Calculated properties

Cs2ZnCdCl3Br3 (space group P3m1) by GGA-PBE → calculated band-gap energy 3.3 eV